reaction Ti(C6H6)2(g) + 2 SiH3CH3(g) → TiSi2(s) + 7/3 C6H6(g) + 5 H2(g) by CCSD(T) with measured sublimation enthalpies and rev-vdW-DF2's formation energy of the solid → reaction enthalpy at 298 K -0.56 eV
the gas-phase reaction Pb(OH) → Pb + OH by PBE0-D3(BJ) → d(Pb-O) to the leaving ligand in the reactant 2.089 Å, total Wiberg-Mayer bond order to the leaving ligand 0.92, relaxed bond stiffness (inverse compliance) of the bond being cleaved 252 N/m, q<sub>Bader</sub>(leaving ligand) in the reactant -0.61 e, electronic dissociation energy to frozen fragments 337 kJ/mol
interstitial C at the coincidence interface of IrAl(110) with Ta-terminated WC-type TaN(0001), most stable site, one solute atom per 1.14 nm², matched at 9:16 surface cells, rotated by 5.9°, TaN strained by -0.4% and -4.2% by r²SCAN (remark: an idealized interface, with no sites tried inside the TaN) → minimum C-Al distance from the solute 1.95 Å, minimum C-Ir distance from the solute 2.05 Å, minimum C-Ta distance from the solute 2.09 Å, V<sub>Vor</sub>(C solute) 9.5 Å³
reaction of H<sub>3</sub>O⁺(aq) with the GeO<sub>2</sub> model cluster Ge(OH)<sub>2</sub>F-OGe(OH)<sub>3</sub> that hydrolyzes the Ge–O bond, explicit solvation by 3 further H2O, 1 mol dm⁻³ etchant, by an associative mechanism by ωB97M-V/C-PCM//B3LYP-D4 (remark: this method missed its lab check; probably too high, as the hydronium must stay beside the bond) → ΔG of the reactant complex vs. separated reactants (25 °C) 42.3 kJ/mol, ΔG‡(TS1) vs. separated reactants (Ge–O formation, 25 °C) 54.8 kJ/mol, Gibbs free energy at 25 °C of adduct intermediate Int1 referenced to the infinitely separated reactants 30.6 kJ/mol, G(TS2) − G(separated reactants) for H transfer at 25 °C 50.2 kJ/mol, ΔG(separated reactants → adduct Int2) at 25 °C 44.6 kJ/mol, free energy of adduct intermediate IM3 with respect to the isolated reactants at 25 °C 36.3 kJ/mol
the reaction Ru(dmbd)(CO)3(g) + H2(g) → Ru(s) + 3 C2H4(g) + 3 CO(g), dmbd: 2,3-dimethylbutadiene by r²SCAN+rVV10//rev-vdW-DF2 (remark: this method missed its lab check, putting depositions too far uphill) → reaction energy without zero-point or thermal corrections 4.41 eV, thermodynamic driving force as ΔG of reaction at 200 °C, each gas at 1 bar 1.21 eV, thermodynamic driving force as ΔG of reaction at 300 °C, each gas at 1 bar 0.58 eV, thermodynamic driving force as ΔG of reaction at 400 °C, each gas at 1 bar -0.03 eV
reaction of [Ga(NH<sub>3</sub>)<sub>3</sub>(H<sub>2</sub>O)<sub>3</sub>]³⁺ with NH<sub>3</sub> in water to yield [Ga(NH<sub>3</sub>)<sub>4</sub>(H<sub>2</sub>O)<sub>2</sub>]³⁺ and H<sub>2</sub>O by r²SCAN-D4/SMD//B3LYP-D4 with 12 explicit outer waters (remark: the same calculation in ωB97M-V/SMD missed its lab check; the method's mean absolute error on like measurements is 1.9 log units) → log10 of the stability constant at 25 °C 2.1
dissociative electron ionisation of an isolated Si(GeH<sub>3</sub>)F<sub>3</sub> molecule into SiF<sub>3</sub>⁺, neutral GeH<sub>3</sub> and 2 outgoing electrons by B2GP-PLYP-D3(BJ)//ωB97X-D3(BJ) (remark: not checked against measurements) → E<sub>th</sub> (thermochemical, 0 K) 12.50 eV
attack of aqueous OH⁻ on SiGe beneath its native oxide (modeled by the Ge(OSiH<sub>3</sub>)(SiH<sub>3</sub>)<sub>2</sub>-SiH<sub>3</sub> cluster) with rupture of the Ge–Si bond, explicit solvation by 3 further H2O, 1 mol dm⁻³ etchant, by an associative mechanism by r²SCAN-D4/SMD//B3LYP-D4 (remark: this method missed its lab check; rough, as its top isn't a saddle; ωB97M-V's barriers for Ge and SiGe are far above those from measured etch rates) → Gibbs free energy barrier at 25 °C (largest rise from the reactants or any preceding minimum) 107.6 kJ/mol, log10 of the per-bond transition state theory rate in s⁻¹ at 25 °C in 1 M etchant -6.1
thermal AB-cycle ALD of NbSi<sub>2</sub> (A = Nb(CH<sub>3</sub>)<sub>3</sub>Cl<sub>2</sub>, B = SiH<sub>3</sub>CH<sub>3</sub>) on Si-terminated NbSi<sub>2</sub>(10-12), doses: 10 Pa for 2 s then 100 Pa for 10 s, with 5 s purges by a mean-field microkinetic model on rev-vdW-DF2 (worse than guessing on published processes) (remark: this model missed its lab check; the model has no sink for the precursor's carbon, so any that stays limits growth; some by-products' volatility is assumed; saturation is unsure, as dense layers rebuild the surface; no growth of NbSi2, with solid C favoured; that may be false, as this functional puts deposition too far uphill; not yet steady) → net growth per cycle (GPC) of Nb at 300 °C 0.00 atoms/nm², net growth per cycle (GPC) of Si at 300 °C 0.00 atoms/nm²
O-site N dopant in amorphous InGaZnO (In/Ga/Zn = 2/3/1), original O-site coordination: 1 Ga + 2 In at 1.87, 2.12 and 2.14 Å, respectively by HISS (remark: a learned potential made the glass; not checked against measurements, and a related check on crystals missed; a single hole may be bound too weakly; one site in one model) → (+1/0) level's depth below the conduction band minimum 1.28 eV, (0/-1) level's depth below the conduction band minimum 0.98 eV, (+1/0) level relative to the valence band maximum 2.36 eV, (0/-1) level relative to the valence band maximum 2.66 eV
an isolated pair of neutral He and Ar atoms, lowest electronic state found, relative to the separate atoms by scalar-relativistic r²SCAN (remark: this method missed its lab check on noble gases' repulsion below 80 eV) → pair potential V(r) at r = 1.2 Å 10.76 eV, pair potential V(r) at r = 1.3 Å 7.798 eV, pair potential V(r) at r = 1.4 Å 5.586 eV, pair potential V(r) at r = 1.5 Å 3.963 eV, pair potential V(r) at r = 1.6 Å 2.788 eV, pair potential V(r) at r = 1.8 Å 1.353 eV
gas-phase EI fragmentation CF<sub>2</sub>Br + e⁻ → [CF<sub>2</sub>]⁺ + Br + 2e⁻ by B2GP-PLYP-D3(BJ)//ωB97X-D3(BJ) (remark: not checked against measurements) → E<sub>th</sub> (thermochemical, 0 K) 12.68 eV
interface between bcc Mo(110) and fcc Cu(111) containing 15.5 oxygen atoms per square nanometer, lower crystal first, 11:14 ratio of surface cells, max. strain 1.7%, 4° between close-packed directions of adjacent crystals by r²SCAN (remark: an idealized interface) → Bader charge per area on the O (positive = electron loss) -17.5 e/nm²
elementary step BF(ads) + H(ads) → HF(ads) + B(ads) on W(110) by optB88-vdW//rev-vdW-DF2 (remark: the same calculation in rev-vdW-DF2 missed its lab check; only an estimate, as no saddle converged) → barrier height from the separately adsorbed reactants 2.58 eV
O⁻ formation from gas-phase AuO by electron attachment with loss of atomic Au by CCSD(T)//ωB97X-D3(BJ) (remark: not checked against measurements; includes a large, rough spin-orbit shift) → E<sub>th</sub> (thermochemical, 0 K) 0.79 eV
4H-CSi, scandium-on-silicon substitution adjacent to a hydrogen interstitial, 4H host, defect with charge -2 and Cs point-group symmetry by HSE06 at r²SCAN's lattice → average H–Si bond length (3 bonds of the defect H, 96-site supercell, single k-point) 1.847 Å
AlRh in Pm-3m, free-standing [111] nanowire (d = 1.33 nm), 54 atoms per unit cell, composition Al<sub>27</sub>Rh<sub>27</sub> by r²SCAN (remark: this method missed its lab check on elements' work functions) → work function 4.64 eV
Si, vacancy adjacent to a hydrogen interstitial, charge -1, spin 1, about C3v symmetry, nucleus: Si with 4 Si at 2.36 Å, 3.95 Å from the atom with the most spin, mean of 3 alike by r²SCAN on HSE06 geometries (remark: the ground state is unsure; the isotropic part lacks core polarization) → isotropic hyperfine constant a(²⁹Si) -10.6 MHz, anisotropic part b of the silicon-29 hyperfine interaction (where A∥ = a + 2b) -1.56 MHz
H-transfer step from adsorbed CH<sub>3</sub> to the Pt(111) surface, CH<sub>3</sub>* → CH<sub>2</sub>* + H* by harmonic transition-state theory on RPBE//rev-vdW-DF2 → lg(k<sub>fwd</sub>/s⁻¹) at 200 °C 3.7, lg(k<sub>fwd</sub>/s⁻¹) at 300 °C 5.2, lg(k<sub>fwd</sub>/s⁻¹) at 400 °C 6.2, log10(k<sub>rev</sub>/s⁻¹) at 300 °C, per site at unit coverages 7.5
a-Al<sub>2</sub>O<sub>3</sub> slab with 7.2 surface OH per nm², MoO2Cl2 adsorbed on a full inhibitor layer of hexanethiol (bound by HexSH + OH* → C6H13S* + H2O; 4.5 per nm²), less one molecule per cell,, surface cell area 1.11 nm² by rev-vdW-DF2//r²SCAN+rVV10 (remark: not checked against measurements; includes a rearrangement of the surface; one patch of a glass that a learned potential made; the slab has a lower form) → molecular adsorption energy (negative if bound) -0.40 eV
reaction cyclo[CCCCHCHCH]* → CCHCHCHCC* on Si-terminated tetragonal WSi2(112) by rev-vdW-DF2 (remark: not checked against measurements) → reaction energy for separately adsorbed reactants and products 0.82 eV
oxidative addition reaction Rh(CH<sub>2</sub>CHCH<sub>2</sub>)(CO)<sub>2</sub> + HCl → RhH(CH<sub>2</sub>CHCH<sub>2</sub>)Cl(CO)<sub>2</sub> in the gas phase by PW6B95-D3(BJ)//ωB97X-D3(BJ) (remark: the same calculation in ωB97M-V missed its lab check on transition metals' reaction enthalpies; the path may end in a higher isomer of the product) → heat of reaction ΔH at 298 K -14.7 kJ/mol
Mg:ZrO<sub>2</sub> in the antipolar Pbca phase, 6.25 cation% Mg, with compensating V_O on 3.12% of O sites, zero pressure, one Zr<sub>30</sub>Mg<sub>2</sub>O<sub>62</sub> SQS by LDA (remark: not checked against measurements) → min(a<sub>pc</sub>, b<sub>pc</sub>, c<sub>pc</sub>) 4.992 Å, intermediate pseudocubic lattice constant 5.057 Å, largest of the three pseudocubic cell lengths 5.165 Å
interstitial O in amorphous In-Ga-Zn oxide (In:Ga:Zn = 5:1:3), at a site where it rests at charge 0 as a peroxide ion, with O bonded to In at 2.15 Å, In at 2.15 Å, Ga at 2.33 Å, and O bonded to Ga at 1.91 Å, In at 2.51 Å by HSE06 (remark: a learned potential made the glass; not checked against measurements, and a related check on crystals missed; a single hole may be bound too weakly; one site in one model) → (0/-1) level's depth below the conduction band minimum 0.39 eV, (-1/-2) level's depth below the conduction band minimum 1.00 eV, (0/-1) level relative to the valence band maximum 1.84 eV, (-1/-2) level relative to the valence band maximum 1.23 eV